Computed values

reaction Ru(EtCp)(dmpd)* → Ru(CH3C(CH)CHC(CH2)CH3)(EtCp)* + H* on Ru(0001) precovered with 1.3 (EtCp) per nm², 1.59 nm² cell, dmpd: 2,4-dimethylpentadienyl by harmonic transition-state theory on RPBE//rev-vdW-DF2 (remark: the barrier may be too high, as the path starts above the reactants' lowest state; any barrier to entering the layer is left out; may be too fast, as any rise to the separated fragments isn't counted) → log10 of the unblocked reaction probability per gas-surface encounter at 300 °C (no blocking by the layer) -26.9
amorphous InGaZnO4 of low density (5.24 g/cm³), Ga atom (bonded to 5 O; 3.66 Å from the defect) at an O vacancy holding one H (charge +1; as H on metal; the missing O was bonded to 1 Ga and 2 Zn; nearest metals Ga at 1.6 Å, Zn at 2.0 Å, Zn at 2.1 Å, Zn at 3.4 Å and Ga at 3.6 Å) by r2SCAN (remark: not checked against measurements; a learned potential made the glass; without the cell's charged background, about 0.2 eV higher per unit of positive charge; with the core hole its sign may differ) → initial-state Ga 1s core-level binding energy shift relative to the Ga average in the defect-free film 0.10 eV, ΔE$_{B}$(Ga 1s, initial state) with respect to the same site in the defect-free cell 0.12 eV
SiH2(NHtBu)2 adsorbed on bare Si(100), with buckled dimers (p(2×2)), coverage 0.42 per nm², intact by r2SCAN+rVV10 (remark: at best metastable, as a reacted form is lower in r2SCAN+rVV10) → energy cost of deforming the surface to its adsorbed geometry 0.47 eV, molecular deformation energy on adsorption 0.70 eV, ΔE$_{int}$ of the deformed adsorbate and slab -3.04 eV, change in nonlocal dispersion energy on adsorption -0.67 eV
a-Si$_{3}$N$_{4}$ with 4.3 NH$_{2}$/nm² and 4.3 NH/nm², reaction Mo(CO)6 → MoC6O6(NH2)* (in which the surface's Si-N bond parts, with what it took from the surface in brackets) at a full inhibitor layer of methanesulfonic acid (bound by MeSO3H + NH2* → CH3SO3* + NH3; 3.4 per nm²), surface cell area 1.16 nm² by r2SCAN+rVV10 (remark: not checked against measurements; an unconfirmed saddle; its edge-sharing tetrahedra may be unusually reactive; one patch of a glass that a learned potential made; the slab has a lower form) → ΔE$_{TS}$ (vs. separated reactants) 1.71 eV, transition-state energy relative to the adsorbed state 2.38 eV, ΔE$_{TS}$ = E$_{TS}$(with inhibitor) − E$_{TS}$(without inhibitor), best site on each surface 0.71 eV
gas-phase reaction Ge(OiPr)4 → Ge(OH)(OiPr)3 + propene by PBE0-D3(BJ) → transition-state imaginary wavenumber (magnitude) 1604 cm-1, C···H separation in the TS structure for the bond undergoing scission 1.284 Å, O···C separation in the TS structure for the bond undergoing scission 2.099 Å, interatomic distance between oxygen and hydrogen in the transition state, for the bond that forms 1.390 Å
Me-amd adsorbed on Al/Ni-terminated NiAl(110) precovered with 12.8 Al per nm², 0.94 nm² cell, Me-amd: N,N'-dimethylacetamidinate by optB88-vdW//rev-vdW-DF2 (remark: the same calculation in rev-vdW-DF2 missed its lab check on clean surfaces) → ΔE$_{f}$ (vs. CH$_{4}$(g), NH$_{3}$(g), H$_{2}$(g)) 2.70 eV, shift in adsorption energy vs. the clean surface (positive if weaker) -0.27 eV
isolated system of one neutral nickel atom and one neutral hafnium atom, head-on approach along the lowest potential curve found, at the stated c.m. energy by scalar-relativistic PBE0 (remark: not checked against measurements) → minimum approach distance at an energy of 300 eV 0.844 Å, minimum approach distance at an energy of 1000 eV 0.641 Å, minimum approach distance at an energy of 3000 eV 0.4669 Å
amorphous Al2O3 with 7.2 OH per nm², reaction O-[C3H9Si]* + Ru(EtCp)2 → O-Ru(EtCp)* + [C3H9Si]EtCp (Ru(EtCp)2 = bis(ethylcyclopentadienyl)ruthenium) at a full inhibitor layer of (dimethylamino)trimethylsilane (bound by SiMe3(NMe2) + H* → SiC3H9* + C2H7N; 2.7 per nm²), less one molecule per cell,, 1.11 nm² cell, gas at 10 Pa by transition-state theory on HSE06-D3(BJ)//r2SCAN+rVV10 (remark: not checked against measurements; one patch of a glass that a learned potential made; the slab has a lower form; with estimated vibrations) → log10(k/s⁻¹) from the adsorbed state at 250 °C -25.1
SiI(CH$_{3}$)$_{3}$* on Mo(110) by detailed balance with unit sticking on optB88-vdW//rev-vdW-DF2 (remark: the same calculation in rev-vdW-DF2 missed its lab check on binding energies) → lg(k$_{des}$/s⁻¹) at T = 200 °C 4.3, lg(k$_{des}$/s⁻¹) at T = 300 °C 6.3, lg(k$_{des}$/s⁻¹) at T = 400 °C 7.7
OH-terminated α-cristobalite SiO$_{2}$(101), 4.9 single SiOH/nm², reaction O-H* + RuCpEt(CO)2 → O-Ru(C5H5)(CO)2* + C2H6 (first ligand exchange), 1.63 nm² supercell by transition-state theory on ωB97M-V//r2SCAN+rVV10 (remark: r2SCAN+rVV10 missed its lab check on barriers) → log10 k (s⁻¹) for barrier crossing from the adsorbed state, 100 °C -3.1, log10 k (s⁻¹) for barrier crossing from the adsorbed state, 200 °C 0.2, log10 k (s⁻¹) for barrier crossing from the adsorbed state, 300 °C 2.4, log10 k (s⁻¹) for barrier crossing from the adsorbed state, 400 °C 4.0
hexagonal lanthanum(III) oxide (space group P$\bar{3}$m1, trigonal), $\mathrm{Va_{La}}$–$\mathrm{N_{O}}$ pair, charge +1, spin 1/2, on the O site with 4 La at a mean 2.39 Å, about C1 symmetry, nucleus: O with 1 N at 1.37 Å and 3 La at 2.55 to 2.58 Å, 1.37 Å from the atom with the most spin by PBEsol on HSE06 geometries → ¹⁷O isotropic hyperfine coupling constant -5.11 MHz, ¹⁷O anisotropic HFCC A$_{aniso}$ (A∥ = A$_{iso}$ + 2A_aniso) -24.4 MHz, ¹⁷O nuclear quadrupole coupling e²Qq/h -10.4 MHz, Voronoi spin population of the atom 0.146 electrons
missing O atom near the interface of amorphous Al$_{2}$O$_{3}$ with amorphous In$_{3}$GaZn$_{2}$O$_{8}$, mixed Ga/In/Zn coordination (1/1/1), 1.1 Å inside a-In$_{3}$GaZn$_{2}$O$_{8}$ from interface 1 by HSE06 (remark: one site in one model) → net magnetic moment (spin only) in charge state +1 1 μB, minimum cross-vacancy Ga-In distance, q = +1 3.87 Å, max. Hirshfeld spin per atom (In, q = +1) 0.45 μB
amorphous In-Ga-Zn-O (In:Ga:Zn = 5:1:3), O atom (bonded to 1 In and 2 Ga at 1.84 to 2.16 Å), defect-free, melt-quenched sample 1 by LAK on r2SCAN geometries (remark: such values missed their lab check; a learned potential made the glass) → ¹⁷O quadrupolar coupling constant C_Q 5.00 MHz
B at the Σ3 (111)[1$\bar{1}$0] STGB in bcc W, interstitial impurity, 5.75 impurity atoms per nm² by PBEsol with spin–orbit coupling + Landauer transport (remark: the same calculation in r2SCAN missed its lab check on pure metals' clean boundaries; may not be converged) → additional specific resistance due to the solute 0.37 fΩ m², resistance–area product (RA) 1.81 fΩ m², mean electron reflectivity 59.0 %, area-normalized Landauer conductance 0.3253 ×10¹⁵ S/m²
polar orthorhombic (Pca21) Hf$_{0.5}$Zr$_{0.5}$O$_{2}$ with Ba on 3.12% of the cation sites and compensating vacancies on 1.56% of the O sites, (111) film, -1% biaxial strain, one Zr$_{16}$Hf$_{15}$BaO$_{63}$ SQS by PBEsol (remark: not checked against measurements) → direction-averaged clamped-strain static permittivity 23.9, ε$_{zz}$^S (static, z along the film normal) 24.8, tr(ε$_{∞}$)/3 5.31, clamped static relative permittivity along a (long axis) 21.2, clamped static relative permittivity along b 25.3, static dielectric constant along the polar c axis at fixed strain 25.3
bare m-HfO$_{2}$($\bar{1}$11) surface, surface O atom (bonded to 2 Hf, and to Si of the adsorbate; 0.1 Å above the adsorbate-free surface's top heavy atom) beside reacted SiF4 (split into F3Si (on Hf and O) and F (on Hf)), adsorbate coverage of 0.76 per nm² by PBEsol ΔSCF on r2SCAN+rVV10 geometries (remark: its lab check passed, but had no case like this; other products may be lower) → O 1s core-electron binding energy (CEBE) from the adsorbate-free substrate's vacuum level on a scale anchored to one measured line 537.36 eV, oxygen 1s core-electron binding energy shift (ΔCEBE) from the same level in the substrate 1.71 eV
ZrSi$_{2}$/Cl/ZrSi$_{2}$ stack ((001)-oriented C49 leads, 7.3 Cl atoms/nm²), bottom-to-top order, close-packed directions parallel by PBEsol (remark: the same calculation in r2SCAN missed its lab check; an idealized interface; the parted faces rebuild; a lower structure may exist) → W$_{sep}$ at the weakest cut 0.46 J m-2
amorphous Ta$_{2}$O$_{5}$ with 4.7 OH per 100 Å² of surface, full inhibitor layer of pyridine (bound by pyridine → pyridine*), 1.27 nm² supercell, coverage of 1.6 molecules/nm² by optB88-vdW//r2SCAN+rVV10 (remark: r2SCAN+rVV10 missed its lab check on layers' densities and losses; one more molecule would fit; one patch of a glass that a learned potential made; the slab has a lower form) → average energy change of the reaction per molecule -1.48 eV, reaction energy of re-inserting the least stable molecule into the layer -1.35 eV
the gas-phase reaction FeI3 → FeI2 + I by a collision-limit estimate on ωB97M(2)//PBE0-D3(BJ) (remark: not checked against measurements) → log10 of the upper limit to the high-pressure-limit rate constant (s⁻¹) at 200 °C -0.1, log10 of the upper limit to the high-pressure-limit rate constant (s⁻¹) at 300 °C 2.6, log10 of the upper limit to the high-pressure-limit rate constant (s⁻¹) at 400 °C 4.6
Mo$_{3}$Al (space group Pm$\bar{3}$n, cubic), free-standing wire, 0.79 nm across and running along [100],, 16-atom Al$_{4}$Mo$_{12}$ repeat unit by r2SCAN (remark: not checked against measurements; magnetic here, unlike the bulk, perhaps spuriously) → formation energy per atom relative to the parent bulk crystal at 0 K 1.516 eV per atom, excess energy normalized by the nominal surface area at 0 K 3.16 J m-2
180° polarization domain wall on (10$\bar{1}$0) in wurtzite-structure Al$_{0.667}$Mg$_{0.167}$Zr$_{0.167}$N, zigzag inversion domain wall IDB*, one random distribution of the alloying elements, 216 sites in the model by r2SCAN+rVV10 → mean Al bond length in the bulk-like region of a domain 1.909 Å, mean Mg bond length in the bulk-like region of a domain 2.066 Å, mean Zr bond length in the bulk-like region of a domain 2.080 Å, mean bond distance around Al atoms at the domain wall 1.905 Å, mean bond distance around Mg atoms at the domain wall 2.069 Å, mean bond distance around Zr atoms at the domain wall 2.078 Å
clean (100) surface of MgO, surface Mg atom (bonded to 5 O, and to N of the adsorbate; level with the adsorbate-free surface's top heavy atom) beside reacted trisilylamine (rearranged), adsorbate coverage of 0.71 per nm² by r2SCAN ΔSCF on r2SCAN+rVV10 geometries (remark: its lab check passed, but had no case like this; other products may be lower) → magnesium 2p3/2 core-electron binding energy shift (ΔCEBE) from the same level in the substrate 0.34 eV, Mg 2p3/2 initial-state shift vs. the substrate line 0.28 eV, final-state contribution to the Mg 2p3/2 core-level shift relative to the substrate peak 0.06 eV
a-ZrO$_{2}$/a-Al$_{2}$O$_{3}$ stack, O atom (bonded to 3 Al at 1.76 to 1.83 Å; 2.4 Å from the defect's centre; 3.8 Å into the amorphous Al2O3 from the interface) at an O vacancy (charge +2; 3.1 Å into the amorphous Al2O3 from the interface) in a stack by PBEsol ΔSCF on HSE06 geometries (remark: atoms' shifts narrowly missed their lab check; one small model of the interface; includes a wider rearrangement of the stack; atoms move off their sites; the defect has rebonded away from its first site; includes this model's interface dipole) → O 1s CLS vs. mean BE inside defect-free a-ZrO$_{2}$ 1.84 eV, O 1s binding energy shift due to initial-state effects, relative to the line averaged over the interior of the amorphous ZrO$_{2}$ before the defect is introduced 0.46 eV, final-state contribution to the O 1s core-level shift relative to the mean line inside defect-free amorphous ZrO$_{2}$ 1.38 eV
GeCl$_{4}$ + AlH(CH$_{3}$)$_{2}$ → GeHCl$_{3}$ + Al(CH$_{3}$)$_{2}$Cl (gas-phase ligand exchange) by PBE0-D3(BJ)//ωB97X-D3(BJ) (remark: not checked against measurements) → ΔH$_{rxn}$ at 298 K -113.2 kJ/mol
amorphous-phase Ga$_{2}$O$_{3}$, O atom (bonded to 3 Ga at 1.88 to 1.90 Å), defect-free, melt-quenched sample 3 by HSE06 on r2SCAN geometries (remark: such values missed their lab check; a learned potential made the glass) → ¹⁷O quadrupolar coupling constant C_Q 6.53 MHz
Ti:HfO$_{2}$ in the non-polar Pbcn phase, 18.8% Ti on cation sites, σ = 0, single SQS configuration, Hf$_{26}$Ti$_{6}$O$_{64}$ by PBEsol (remark: not checked against measurements) → pseudocubic lattice parameter, shortest axis 4.843 Å, length of the middle pseudocubic axis 5.135 Å, maximum pseudocubic lattice parameter 5.673 Å
gaseous MoF5⁻, anion of: molybdenum pentafluoride by ωB97M-V//ωB97X-D3(BJ) → 2S+1 (ground state) 3
B2 AuCd by HSE06 (remark: not checked against measurements; the lattice has imaginary phonons at 295 K in one or more functionals) → A$_{FS}$ (sum of spin-up and spin-down) 32.8 Å⁻², mean Fermi velocity v$_{F}$ 17.6 ×10⁵ m/s, electronic density of states at the Fermi energy, N(E$_{F}$) 0.220 states/(eV atom)
gas-phase fragmentation of the GeHI⁻ anion to GeI⁻ and atomic hydrogen by ωB97M-V//ωB97X-D3(BJ) (remark: not checked against measurements) → 0 K dissociation energy 2.79 eV
gaseous SbCl3(NH3)⁺, doublet, cation of: amminetrichloroantimony by ωB97X-D3(BJ) → energy of zero-point vibrations 1.181 eV, lowest harmonic vibrational frequency 48 cm-1, max. harmonic vib. freq. 3548 cm-1
gaseous GeMeBr2, name: dibromo(methyl)germanium by ωB97M-V//ωB97X-D3(BJ) → Ge(4p) character of the attached electron's orbital at the anion's equilibrium geometry 33 %, Br(4p) character of the attached electron's orbital at the anion's equilibrium geometry 27 %, Ge(4s) character of the attached electron's orbital at the anion's equilibrium geometry 22 %, C(2p) character of the attached electron's orbital at the anion's equilibrium geometry 12 %, root-mean-square radius of the excess electron's orbital at the optimized anion geometry 2.1 Å
aluminum (space group Fm$\bar{3}$m, cubic), step edge parallel to [011] between (100) terraces, 10-fold coordinated Al atom (neighbors within 3.41 Å) on the stepped (5 $\bar{1}$ 1) surface with 7.1 Å wide terraces and unreconstructed single-layer steps by PBEsol → displacement Δz from the ideal bulk site along the outward normal of the vicinal surface 0.11 Å, mean bond strain with respect to the bulk crystal 0.6 %